Ti4TaAl5 (P4/mmm) by r²SCAN → zz component of the Ta electric-field-gradient tensor in its principal axis system 15.7 ×10²¹ V/m², electric field gradient asymmetry η at the tantalum nucleus 0.00, absolute value of the nuclear quadrupole coupling constant of tantalum 1207 MHz, maximum tantalum nuclear quadrupole resonance (NQR) frequency 259 MHz
LaY2Ni intermetallic (#123) by r²SCAN → 3d-projected electron count per Ni site in the occupied bands 8.9, band center ε_3d − EF of occupied Ni states -1.87 eV
Ca3In2 (P42/mnm) by r²SCAN → bare plasma frequency ωpl 2.08 eV, vF,rms 2.97 ×10⁵ m/s, product of resistivity and mean free path 36.3 ×10⁻¹⁶ Ω m², plasma frequency along the direction where it is lowest 1.86 eV, Drude plasma energy (maximum over directions) 2.45 eV, ρ0λ along the best axis 26.4 ×10⁻¹⁶ Ω m²
AgIn4Sn intermetallic (#70) by r²SCAN → ΔHf 0.06 eV per atom
TaNbV2O6 (tantalum niobium vanadium oxide) (#146) by r2SCAN+U → slope of Eg versus pressure -4.9 meV/GPa, computed hydrostatic deformation potential of the gap (dE_g/dlnV) 0.88 eV, computed direct-gap volume deformation potential aV 0.55 eV, volume dependence of the magnetic moment, ∂ln m/∂ln V 0.89, B 178 GPa
CaSbS3 (#62) by r²SCAN → density of states at the Fermi level with spin-orbit coupling 0.21 per eV per atom
Na3(NO3)(SO4)·H2O (P21/m) by r2SCAN+rVV10 → mh* (DOS) 21 m0, Nv at room temperature 2.3e+21 cm⁻³, energy offset between the first and second valence bands 0.00 eV
La3Ni3Ge (C2/m) by r²SCAN → bare plasma frequency ωpl 2.32 eV, vF,rms 2.21 ×10⁵ m/s, product of resistivity and mean free path 22.2 ×10⁻¹⁶ Ω m², plasma frequency along the direction where it is lowest 1.72 eV, Drude plasma energy (maximum over directions) 2.93 eV, ρ0λ along the best axis 14.7 ×10⁻¹⁶ Ω m²
MgAg6In intermetallic (#38) by r²SCAN → zz component of the Mg electric-field-gradient tensor in its principal axis system -0.26 ×10²¹ V/m², electric field gradient asymmetry η at the magnesium nucleus 0.52, absolute value of the nuclear quadrupole coupling constant of magnesium 1.24 MHz, maximum magnesium nuclear quadrupole resonance (NQR) frequency 0.356 MHz, zz component of the In electric-field-gradient tensor in its principal axis system 0.70 ×10²¹ V/m², electric field gradient asymmetry η at the indium nucleus 0.28
Sr6P3N (#148) by HSE06 → computed minimum direct energy gap 1.74 eV, computed Eg (with SOC) 1.54 eV
Hf2NbSn intermetallic (#123) by r²SCAN → unscreened Drude plasma energy 3.95 eV, lowest-energy plasmon 18.12 eV, solar absorptivity of the opaque material 46 %, VLT (10 nm film) 24 %, bandwidth of hyperbolic dispersion 0.00 eV, mean imaginary dielectric constant ε₂ due to interband transitions at wavelengths of 800 to 2500 nm 31
lead zirconate (#55) by r2SCAN with spin–orbit coupling → SOC-induced valence-band spin splitting 0.00 meV, coefficient α of the SOC-induced valence-band spin splitting 0.00 eV Å, spin-splitting energy ΔE (CB) 0.00 meV, linear spin-splitting coefficient of the conduction band 0.00 eV Å
Mn2PtBr8 (manganese platinum bromide) (#12) by r2SCAN+U+rVV10 → computed minimum direct energy gap 1.68 eV, computed Eg (with SOC) 1.54 eV
CaCo3 (R-3m) by r²SCAN → N(EF) 0.53 per eV per atom
Mg2HfZrRh4 intermetallic (#123) by r²SCAN → atomic volume 16.0 Å³/atom
YCoSi2 (P21/m) by r²SCAN → saturation magnetisation μ_0M_s 0.11 T, spin polarization ratio at the Fermi level 32 %
MgMn6As4 (magnesium manganese arsenide) (#187) by r²SCAN → avg. Bader charge (Mg) 1.62 e, avg. Bader charge (Mn) 0.68 e, avg. Bader charge (As) -1.43 e
LaPd2Sb2 (lanthanum palladium antimonide) (#139) by r²SCAN → reflectance at 450 nm 49 %, reflectance at 550 nm 53 %, reflectance at 633 nm 53 %, reflectance at 650 nm 53 %
Y2AgAu4Ga3 intermetallic (#115) by r²SCAN → optical absorption per unit volume of a small spherical particle in water between 400 and 700 nm 28 μm²/μm³, optical absorption per unit volume of a small spherical particle in water between 700 and 1350 nm 4.3 μm²/μm³
Rb2CuCl4·2H2O (#136) by r2SCAN+U → average on-site plus induced spin moment μs per Cu 1 μB
Zr2AuAl intermetallic (#123) by r²SCAN → Zr–Al nearest-neighbor distance 2.98 Å, Zr–Au nearest-neighbor distance 2.99 Å
La3NTe3 (#14) by r2SCAN+rVV10 → zz component of the N electric-field-gradient tensor in its principal axis system 1.02 ×10²¹ V/m², electric field gradient asymmetry η at the nitrogen nucleus 0.38, absolute value of the nuclear quadrupole coupling constant of nitrogen 0.505 MHz, maximum nitrogen nuclear quadrupole resonance (NQR) frequency 0.426 MHz
CaMg4Ag2 intermetallic (#136) by r²SCAN (remark: metallic, and in good metals electrons carry most of the heat) → Pugh's ductility index (B/G) 2.27, speed of longitudinal sound waves 4.46 km/s, speed of sound (transverse waves) 2.35 km/s, vm 2.63 km/s, characteristic Debye temperature Θ 276 K, lower limit of lattice thermal conductivity 0.64 W m-1 K-1
C16H12N4O22Rb2U (P-1) by r2SCAN+U → 2p-projected electron count per C site in the occupied bands 2.0, DOS-weighted average of E − E_VBM over occupied C 2p states -5.46 eV, 2p-projected electron count per O site in the occupied bands 4.7, DOS-weighted average of E − E_VBM over occupied O 2p states -3.08 eV, 2p-projected electron count per N site in the occupied bands 3.3, DOS-weighted average of E − E_VBM over occupied N 2p states -3.88 eV
Ca5MgZn intermetallic (#123) by r²SCAN → CIE 1976 lightness 85, a* value -2, CIELAB b* 11, CIELAB chroma C* 11
RbAg5F8 (rubidium silver fluoride) (#12) by r²SCAN → magnetization M 0.14 μB/atom
Li6Co2OF11 (P1) by r2SCAN+U → Co–O nearest-neighbor distance 1.64 Å, Li–F nearest-neighbor distance 1.79 Å, Co–F nearest-neighbor distance 1.82 Å
ScPd2Zn intermetallic (#225) by r²SCAN → optical absorption per unit volume of a small spherical particle in water between 400 and 700 nm 25 μm²/μm³, optical absorption per unit volume of a small spherical particle in water between 700 and 1350 nm 6.9 μm²/μm³
NaYIn2Br6 (sodium yttrium indium bromide) (#146) by r2SCAN+rVV10 → energy offset between the first and second valence bands 0.02 eV
Na3Np2TaN6 (sodium neptunium tantalum nitride) (#12) by r²SCAN → net spin magnetic moment including spin–orbit interaction 3.74 μB per formula unit
ScZr5N4 (scandium zirconium nitride) (#12) by r²SCAN → real part ε1 of the complex permittivity for 633 nm light 0.62, imaginary part of the relative permittivity at 633 nm 17
Dy2O3 (R-3c) by r2SCAN shifted to the HSE06 gap → n(E ⊥ c) at 589 nm 1.97, c-axis refractive index at 589 nm 1.92 [measured: Dy2O3 (C, Ia-3): refractive index = 1.974 (at 589 nm); Dy2O3 (Ia-3): refractive index = 2.09]